Calculated properties

We ran PBEsol on MgPd2Cu (Fm-3m, #225) and found that its elastic constant C44 is 89.94 GPa, its Poisson's ratio (Hill average) is 0.332, its longitudinal speed of sound in a polycrystal is 4.892 km/s, its transverse speed of sound in a polycrystal is 2.455 km/s and its elastic Debye temperature is 340.1 K.
We ran PBEsol on Cs2NaTiBr6 (Fm-3m, #225) and found that its elastic constant C44 is 8.44 GPa, its largest spin moment on one atom is 0.880 μB, its Poisson's ratio (Hill average) is 0.272, its longitudinal speed of sound in a polycrystal is 2.804 km/s, its transverse speed of sound in a polycrystal is 1.570 km/s and its elastic Debye temperature is 163.9 K.
When PtCuAl3 (P3m1) is calculated with PET-OMAD-S (machine-learned potential), the elastic constant C44 is 58.55 GPa, the Poisson's ratio (Hill average) is 0.280, the longitudinal speed of sound in a polycrystal is 5.240 km/s, the transverse speed of sound in a polycrystal is 2.899 km/s and the elastic Debye temperature is 387.3 K.
We ran PET-OMat-S (machine-learned potential) on BaSr3Zn2 (P4mm, #99) and found that its elastic constant C44 is 9.54 GPa, its Poisson's ratio (Hill average) is 0.213, its longitudinal speed of sound in a polycrystal is 2.857 km/s, its transverse speed of sound in a polycrystal is 1.726 km/s and its elastic Debye temperature is 167.3 K.
We ran HSE06 on CsRbH2Br4 (I422) and found that its elastic constant C44 is 3.81 GPa, its Poisson's ratio (Hill average) is 0.298, its longitudinal speed of sound in a polycrystal is 2.195 km/s, its transverse speed of sound in a polycrystal is 1.178 km/s and its elastic Debye temperature is 120.8 K.
We ran MACE-MPA-0 (machine-learned potential) on YCoRuGe2 (I-4m2, #119) and found that its elastic constant C44 is 56.41 GPa, its Poisson's ratio (Hill average) is 0.306, its longitudinal speed of sound in a polycrystal is 5.040 km/s, its transverse speed of sound in a polycrystal is 2.666 km/s and its elastic Debye temperature is 344.6 K.
When Rh2CuAl3 (P4/mmm) is calculated with PET-OMat-S (machine-learned potential), the elastic constant C44 is 101.4 GPa, the Poisson's ratio (Hill average) is 0.298, the longitudinal speed of sound in a polycrystal is 5.971 km/s, the transverse speed of sound in a polycrystal is 3.203 km/s and the elastic Debye temperature is 447.5 K.
When Ca2VIr3 (P63/mmc) is calculated with PET-OMAD-S (machine-learned potential), the elastic constant C44 is 36.54 GPa, the Poisson's ratio (Hill average) is 0.334, the longitudinal speed of sound in a polycrystal is 4.512 km/s, the transverse speed of sound in a polycrystal is 2.252 km/s and the elastic Debye temperature is 291.5 K.
When LiYPo2 (R-3m, #166) is calculated with PET-MAD-S 1.6 (machine-learned potential), the elastic constant C44 is 10.01 GPa, the Poisson's ratio (Hill average) is 0.284, the longitudinal speed of sound in a polycrystal is 2.807 km/s, the transverse speed of sound in a polycrystal is 1.540 km/s and the elastic Debye temperature is 163.4 K.
When Ta2Pt (I4/mcm, #140) is calculated with PET-OMat-S (machine-learned potential), the elastic constant C44 is 97.48 GPa, the Poisson's ratio (Hill average) is 0.316, the longitudinal speed of sound in a polycrystal is 4.530 km/s, the transverse speed of sound in a polycrystal is 2.350 km/s and the elastic Debye temperature is 300.3 K.
We ran r2SCAN on SrInAlS4 (P4/nbm, #125) and found that its elastic constant C44 is 15.42 GPa, its Poisson's ratio (Hill average) is 0.266, its longitudinal speed of sound in a polycrystal is 4.387 km/s, its transverse speed of sound in a polycrystal is 2.478 km/s and its elastic Debye temperature is 278.6 K.
We ran PBEsol on Mg2CdHgTe4 (I-4, #82) and found that its elastic constant C44 is 17.78 GPa, its Poisson's ratio (Hill average) is 0.353, its longitudinal speed of sound in a polycrystal is 3.223 km/s, its transverse speed of sound in a polycrystal is 1.535 km/s and its elastic Debye temperature is 158.8 K.
We ran MEAM (force field) on Pt3Cu4 (I4/mmm, #139) and found that its elastic constant C44 is 78.81 GPa, its Poisson's ratio (Hill average) is 0.359, its longitudinal speed of sound in a polycrystal is 4.100 km/s, its transverse speed of sound in a polycrystal is 1.921 km/s and its elastic Debye temperature is 271.7 K.
When Ti3Ru2Pt (P4/mmm) is calculated with PET-OMat-S (machine-learned potential), the elastic constant C44 is 71.21 GPa, the Poisson's ratio (Hill average) is 0.366, the longitudinal speed of sound in a polycrystal is 5.236 km/s, the transverse speed of sound in a polycrystal is 2.406 km/s and the elastic Debye temperature is 326.9 K.
When Al2WO6 (P-31m) is calculated with PET-OMAD-S (machine-learned potential), the elastic constant C44 is 215.7 GPa, the Poisson's ratio (Hill average) is 0.227, the longitudinal speed of sound in a polycrystal is 8.471 km/s, the transverse speed of sound in a polycrystal is 5.036 km/s and the elastic Debye temperature is 788.1 K.
We ran EAM (force field) on Co5Al (P-62m, #189) and found that its elastic constant C44 is 59.66 GPa, its Poisson's ratio (Hill average) is 0.351, its longitudinal speed of sound in a polycrystal is 5.529 km/s, its transverse speed of sound in a polycrystal is 2.650 km/s and its elastic Debye temperature is 389.2 K.
When TaRu3Si2 (P4/mmm, #123) is calculated with PBEsol, the elastic constant C44 is 87.47 GPa, the Poisson's ratio (Hill average) is 0.336, the longitudinal speed of sound in a polycrystal is 6.056 km/s, the transverse speed of sound in a polycrystal is 3.011 km/s and the elastic Debye temperature is 424.3 K.
We ran PET-MAD-S 1.6 (machine-learned potential) on SrAgCu2 (R3m, #160) and found that its elastic constant C44 is 16.16 GPa, its Poisson's ratio (Hill average) is 0.300, its longitudinal speed of sound in a polycrystal is 3.680 km/s, its transverse speed of sound in a polycrystal is 1.966 km/s and its elastic Debye temperature is 235.4 K.
When NaIrS2 (P-3m1) is calculated with PET-MAD-S 1.6+D3(BJ) (machine-learned potential), the elastic constant C44 is 41.94 GPa, the Poisson's ratio (Hill average) is 0.251, the longitudinal speed of sound in a polycrystal is 4.614 km/s, the transverse speed of sound in a polycrystal is 2.660 km/s and the elastic Debye temperature is 338.5 K.
We ran PET-MAD-S 1.6 (machine-learned potential) on Fr2BiF6 (P-3m1) and found that its elastic constant C44 is 29.57 GPa, its Poisson's ratio (Hill average) is 0.316, its longitudinal speed of sound in a polycrystal is 3.451 km/s, its transverse speed of sound in a polycrystal is 1.790 km/s and its elastic Debye temperature is 220.6 K.
When BeAg2Cl4 (I-42m, #121) is calculated with PBEsol, the elastic constant C44 is 5.80 GPa, the highest zone-centre vibration of the computed cell is 548.4 cm⁻¹, the Poisson's ratio (Hill average) is 0.417, the longitudinal speed of sound in a polycrystal is 2.680 km/s, the transverse speed of sound in a polycrystal is 1.013 km/s and the elastic Debye temperature is 117.5 K.
When CaLa3In8 (R3m, #160) is calculated with MACE-MPA-0 (machine-learned potential), the elastic constant C44 is 23.03 GPa, the highest zone-centre vibration of the computed cell is 169.1 cm⁻¹, the Poisson's ratio (Hill average) is 0.268, the longitudinal speed of sound in a polycrystal is 3.303 km/s, the transverse speed of sound in a polycrystal is 1.860 km/s and the elastic Debye temperature is 203.8 K.
We ran PET-OMat-S (machine-learned potential) on Sc2RuNi (P4/mmm, #123) and found that its elastic constant C44 is 43.53 GPa, its Poisson's ratio (Hill average) is 0.308, its longitudinal speed of sound in a polycrystal is 5.413 km/s, its transverse speed of sound in a polycrystal is 2.849 km/s and its elastic Debye temperature is 374.7 K.
When HfTiNiSi2 (I-4m2, #119) is calculated with PBEsol, the elastic constant C44 is 45.18 GPa, the Poisson's ratio (Hill average) is 0.360, the longitudinal speed of sound in a polycrystal is 5.423 km/s, the transverse speed of sound in a polycrystal is 2.536 km/s and the elastic Debye temperature is 344.8 K.